{"compound": "Mg₃Hf₂N₄", "space_group": "R3̄m", "method": "r²SCAN", "magnetic moment per atom [Bohr magnetons per atom]": 0.00}
{"compound": "Cu₃TiO₄", "space_group": "C2/m", "method": "r2SCAN+U", "magnetic moment per atom [Bohr magnetons per atom]": 0.00}
{"compound": "Hg2SiSe4", "space_group": "I-42m", "method": "r²SCAN", "magnetic moment per atom [Bohr magnetons per atom]": 0.00}
{"compound": "Ca₂LaInTe₄", "space_group": "Cmmm", "method": "r²SCAN", "magnetic moment per atom [Bohr magnetons per atom]": 0.00}
{"compound": "CaTiSiO5", "space_group": "C2/c", "method": "HSE06+D3", "magnetic moment per atom [Bohr magnetons per atom]": 0.00}
{"compound": "AlTaN₂", "space_group": "P6₃/mmc", "method": "r²SCAN", "magnetic moment per atom [Bohr magnetons per atom]": 0.00}
{"compound": "BaC18H", "space_group": "P-6", "method": "r²SCAN", "magnetic moment per atom [Bohr magnetons per atom]": 0.00}
{"compound": "ScOI", "space_group": "I4/m", "method": "r2SCAN+rVV10", "magnetic moment per atom [Bohr magnetons per atom]": 0.00}
{"compound": "NaLaScTaO₆", "space_group": "Pc", "method": "LDA", "magnetic moment per atom [Bohr magnetons per atom]": 0.00}
{"compound": "CaTe₂", "space_group": "Pnnm", "method": "r²SCAN", "magnetic moment per atom [Bohr magnetons per atom]": 0.00}
{"compound": "Os₄AlSi₃", "space_group": "P4/mmm", "method": "r²SCAN", "magnetic moment per atom [Bohr magnetons per atom]": 0.00}
{"compound": "LaIr₂BeSi", "space_group": "I4mm", "method": "r²SCAN", "magnetic moment per atom [Bohr magnetons per atom]": 0.00}
{"compound": "IrO2", "space_group": "Pbcn", "method": "PBEsol", "magnetic moment per atom [Bohr magnetons per atom]": 0.00}
{"compound": "Sc₃MgB₈", "space_group": "P6/mmm", "method": "r²SCAN", "magnetic moment per atom [Bohr magnetons per atom]": 0.00}
{"compound": "WSe2", "space_group": "R3m", "method": "HSE06+D3", "magnetic moment per atom [Bohr magnetons per atom]": 0.00}
{"compound": "Li₃TaMo₂Os₂Ir₄", "space_group": "P3̄m1", "method": "r2SCAN+rVV10", "magnetic moment per atom [Bohr magnetons per atom]": 0.00}